DFT results

* MoNbS2Se2 (#187), As substitutional on Se, substitution level 1/8: PET-OMat-S (machine-learned potential) (remark: doubtful: it includes the strain energy of another functional's geometry) substitutional energy 1.52 eV
* InGa3N4 (P3m1), Fe substituting for Ga (site 3 of 3), 1 in 12: DFT (PBE) (remark: doubtful: it includes the strain energy of another functional's geometry) substitutional energy 1.84 eV
* Ti2SiGe (Pmmm), Ga substituting for Si, 1 in 8: DFT-LDA (remark: doubtful: it includes the strain energy of another functional's geometry) substitutional energy 0.12 eV
* HfSSe (#156), vanadium substitutional on Hf, substitution level 1/9: PET-OMat-S+D3(BJ) (machine-learned potential) substitutional energy 2.69 eV
* GaAl4As3Sb2 (Cm), Pb substituting for Al (next to 3 As and 1 Sb), 1 in 12: PBE+D3(BJ) (remark: doubtful: it includes the strain energy of another functional's geometry) substitutional energy 1.56 eV
* Ga2InN3 (#156), Ge substitutional on In (site 1 of 2), substitution level 1/6: r2SCAN meta-GGA (remark: doubtful) substitutional energy -0.46 eV
* kotoite-type B2Mg3O6, Ca substitutional on Mg (site 2 of 2), substitution level 1/12: vdW-DF (remark: doubtful: it includes the strain energy of another functional's geometry) substitutional energy -0.27 eV
* rutile-type zirconium oxide, La substitutional on Zr, substitution level 1/8: DFT (PBEsol) substitutional energy 3.27 eV